Simulation summary

[DFT (PBEsol)] NiZnSn₂ (P-3m1), (11-20) biaxial strain, ε = -0.5%: relative change in the (11-20) interplanar spacing = 0.481 %
[DFT (PBE)] ZnHfO3 (R3c), -2% biaxial strain in the (11-20) plane: relative change in the (11-20) interplanar spacing = 1.659 %
[DFT (PBE)] ordered W₀.₅Mo₀.₅Co₃ (P-6m2), (11-20) biaxial strain, ε = +1.6%: relative change in the (11-20) interplanar spacing = -1.043 %
[DFT (PBE)] Sc2TaNbN4 (P3m1), +1.2% biaxial strain in the (11-20) plane: relative change in the (11-20) interplanar spacing = -0.663 %
[DFT (PBEsol)] ε-Fe₃N, (11-20) biaxial strain, ε = -2%: relative change in the (11-20) interplanar spacing = 1.899 %
[DFT (PBE)] HfZr₅N₆ (P-6m2), (11-20) biaxial strain, ε = -1.2%: relative change in the (11-20) interplanar spacing = 0.672 %
[DFT (PBEsol)] NaTiNBr (R3m), (11-20) biaxial strain, ε = +1%: relative change in the (11-20) interplanar spacing = -0.399 %
[DFT (PBEsol)] ordered Sn₀.₁₂₅Ge₀.₇₅Si₀.₁₂₅ (R3m), (11-20) biaxial strain, ε = -1%: relative change in the (11-20) interplanar spacing = 0.548 %